MgCaCs₂Cl₆ (Fm3̄m) was studied in a fit to the RPA's screening (on r²SCAN's bands), where its inverse range of the screening equals 1.29 Å⁻¹.